Calculated properties

When substitutional Mg on the Si site in 4H-carborundum [No. 186] (4H polytype, charge -2, on the Si site with 4 C at 1.88 to 1.89 Å, atom: C with 3 Si at 1.81 Å and 1 Mg at 2.08 Å, 2.1 Å from the defect) is calculated with r2SCAN ΔSCF (remark: such values missed their lab check), the C 1s core-level shift relative to the same site in the perfect crystal is -2.02 eV, the ΔE$_{B}$(C 1s) relative to the perfect-crystal C site average is -2.04 eV, the initial-state contribution to the C 1s core-level shift relative to the same site in the perfect crystal is -2.03 eV and the final-state relaxation contribution to the C 1s BE shift from the perfect-lattice value at the same site is 0.01 eV.
We ran r2SCAN ΔSCF on r2SCAN+rVV10 geometries on a C atom (bonded to 3 H and C; one of 3 alike) of intact adsorbed GaEt3 on hydroxylated (0001) surface of α-Al$_{2}$O$_{3}$ with a bridging OH density of 15.3 nm⁻² (coverage 0.73 × 10¹⁴ cm⁻²) (remark: not checked against measurements) and found that its BE(C 1s) − BE(C 1s of C bonded to 3 H and C in gaseous GaEt3) is -1.47 eV, its initial-state part of the C 1s shift (relative to C bonded to 3 H and C in gaseous GaEt3) is -0.58 eV and its final-state (screening) part of the C 1s shift (relative to C bonded to 3 H and C in gaseous GaEt3) is -0.89 eV.
We ran PBEsol ΔSCF on r2SCAN+rVV10 geometries on a C atom (in C8H11O2Si; bonded to 2 C and Si) of the adsorbed product of the step Si-H* + SiPh(OMe)3 → Si-SiPh(OMe)2* + MeOH on 2×1-reconstructed Si(100) slab with both atoms of every dimer singly H-terminated (coverage 0.85 × 10¹⁴ cm⁻²) (remark: not checked against measurements; the product may have lower forms) and found that its core-level C 1s binding-energy shift (relative to C bonded to 2 C and Si in gaseous SiPh(OMe)3) is -0.88 eV.
When a C atom (in CH3O3S; bonded to 3 H and S) of reacted MeSO3H (split into CH3O3S (on Si) and H (on O)) on surface of dried amorphous SiO$_{2}$, with exposed Si atoms under strain and 1.4 free OH per square nanometre (coverage 0.69 × 10¹⁴ cm⁻²) is calculated with HSE06 ΔSCF on r2SCAN+rVV10 geometries (remark: not checked against measurements; one small patch, and a learned potential made the glass; the surface is metastable, as it has a lower form; other products may be lower), the C 1s binding energy shift with respect to C bound to 3 H and one S in gaseous methanesulfonic acid is 0.08 eV.
We ran r2SCAN ΔSCF on HSE06 geometries on a C atom (bonded to 4 Si at 1.85 to 1.89 Å; 0.7 Å into the 4H-SiC from the interface at the C face (000-1) of 4H-SiC) in a stack of SiO2 on the polar faces of 4H-SiC (model 2) (remark: atoms' shifts narrowly missed their lab check; one small model of the interface) and found that its C 1s XPS peak shift toward higher binding energy from the average position inside the 4H-SiC is 0.31 eV.
We ran r2SCAN ΔSCF on r2SCAN+rVV10 geometries on a C atom (bonded to H, 2 C and Hf; one of 5 alike) of intact adsorbed HfCp(NMe2)3 on bare Ru(0001) surface (coverage 0.99 × 10¹⁴ cm⁻²) (remark: not checked against measurements; the hole is probably overscreened in this small cell; a charge-transfer final state, so the main line may lie higher) and found that its core-level C 1s binding-energy shift (relative to C bonded to H, 2 C and Hf in gaseous HfCp(NMe2)3, after adding the adsorbate-free surface's work function) is 0.34 eV and its final-state (screening) part of the C 1s shift (relative to C bonded to H, 2 C and Hf in gaseous HfCp(NMe2)3, after adding the adsorbate-free surface's work function) is -1.61 eV.
We ran r2SCAN ΔSCF on r2SCAN+rVV10 geometries on a C atom (in C13H17HfO; bonded to 3 H and C; one of 2 alike) of the adsorbed product of the step O-H* + Hf(MeCp)2Me(OMe) → O-Hf(MeCp)2(OMe)* + CH4 on hydroxylated monoclinic HfO$_{2}$($\bar{1}$11) surface (2.3 terminal OH/nm², 2.3 bridging OH/nm²) (coverage 0.76 × 10¹⁴ cm⁻²) (remark: not checked against measurements; the product may have lower forms) and found that its core-level C 1s binding-energy shift (relative to C bonded to 3 H and C in gaseous Hf(MeCp)2Me(OMe)) is -0.19 eV, its initial-state part of the C 1s shift (relative to C bonded to 3 H and C in gaseous Hf(MeCp)2Me(OMe)) is 0.69 eV and its final-state (screening) part of the C 1s shift (relative to C bonded to 3 H and C in gaseous Hf(MeCp)2Me(OMe)) is -0.88 eV.
When a C atom (bonded to O and Ru, and to 3 Mo of the surface) of intact adsorbed RuCpEt(CO)2 on bare Mo(110) surface (coverage 0.89 × 10¹⁴ cm⁻²) is calculated with r2SCAN ΔSCF on r2SCAN+rVV10 geometries (remark: not checked against measurements), the core-level C 1s binding-energy shift (relative to C bonded to O and Ru in gaseous RuCpEt(CO)2, after adding the adsorbate-free surface's work function) is -3.41 eV, the initial-state part of the C 1s shift (relative to C bonded to O and Ru in gaseous RuCpEt(CO)2, after adding the adsorbate-free surface's work function) is 0.07 eV and the final-state (screening) part of the C 1s shift (relative to C bonded to O and Ru in gaseous RuCpEt(CO)2, after adding the adsorbate-free surface's work function) is -3.48 eV.
When a C atom (bonded to 3 H and N; one of 6 alike) of intact adsorbed SiH(NMe2)3 on amorphous InGaZnO4 with 6.9 OH per nm² (coverage 0.86 per nm²) is calculated with PBEsol ΔSCF on r2SCAN+rVV10 geometries (remark: not checked against measurements; one small patch, and a learned potential made the glass; the surface is metastable, as it has a lower form; at best metastable, as a reacted form is lower), the C 1s CLS (ref.: C bonded to 3 H and N in SiH(NMe2)3 gas) is -0.83 eV.
When a C atom (bonded to 3 H and N; one of 3 alike) of intact adsorbed NMe3 on bare Rh(111) surface (coverage 1.01 × 10¹⁴ cm⁻²) is calculated with RPBE ΔSCF on r2SCAN+rVV10 geometries (remark: not checked against measurements), the core-level C 1s binding-energy shift (relative to C bonded to 3 H and N in gaseous NMe3, after adding the adsorbate-free surface's work function) is -0.79 eV.
When a C atom (bonded to 3 H and C) of intact adsorbed EtSH on bare Ir(111) surface (coverage 0.98 × 10¹⁴ cm⁻²) is calculated with r2SCAN ΔSCF on r2SCAN+rVV10 geometries (remark: not checked against measurements), the core-level C 1s binding-energy shift (relative to C bonded to 3 H and C in gaseous EtSH, after adding the adsorbate-free surface's work function) is -0.86 eV, the initial-state part of the C 1s shift (relative to C bonded to 3 H and C in gaseous EtSH, after adding the adsorbate-free surface's work function) is 1.31 eV and the final-state (screening) part of the C 1s shift (relative to C bonded to 3 H and C in gaseous EtSH, after adding the adsorbate-free surface's work function) is -2.17 eV.
We ran r2SCAN ΔSCF on r2SCAN+rVV10 geometries on a C atom (in C7H6O; bonded to 3 C) of reacted benzaldehyde (inserted into a surface Si-N bond) on amorphous Si3N4 with 4.3 NH2 and 4.3 NH per nm² (coverage 0.86 per nm²) (remark: not checked against measurements; one small patch, and a learned potential made the glass; the surface is metastable, as it has a lower form; other products may be lower) and found that its core-level C 1s binding-energy shift (relative to C bonded to 3 C in gaseous benzaldehyde) is -1.23 eV, its initial-state part of the C 1s shift (relative to C bonded to 3 C in gaseous benzaldehyde) is -0.07 eV and its final-state (screening) part of the C 1s shift (relative to C bonded to 3 C in gaseous benzaldehyde) is -1.16 eV.